SrAg₃Al₂ [Cmcm] by r2SCAN → average QTAIM charge of Sr 1.42 e, average QTAIM charge of Ag -1.16 e, average QTAIM charge of Al 1.03 e
La₂Pt₄GeSb₃ [P-4m2] by r2SCAN → PDOS(E_F) of lanthanum 5d orbitals per eV per atom of La 0.49, PDOS(E_F) of lanthanum 4f orbitals per eV per atom of La 0.12, PDOS(E_F) of platinum 5d orbitals per eV per atom of Pt 0.28, PDOS(E_F) of germanium 4s orbitals per eV per atom of Ge 0.11, PDOS(E_F) of germanium 4p orbitals per eV per atom of Ge 0.34, PDOS(E_F) of antimony 5s orbitals per eV per atom of Sb 0.053
NiPd₅ [P4/mmm] by r2SCAN → E_form -0.01 eV per atom
Bi₂MnF₈ [C2/m] by r2SCAN+U → distance between the nearest manganese and fluorine atoms 2.18 Å, distance between the nearest bismuth and fluorine atoms 2.25 Å